Simulation summary

## double perovskite Ba₂YBiO₆ (space group No. 225)
r2SCAN with HSE06's edges results
n-type Schottky barrier height with Al(001) (r2SCAN with HSE06 band edges): 0.72 eV
Schottky barrier height for holes φBp against aluminum (001), calculated with r2SCAN and HSE06 band-edge positions: 3.14 eV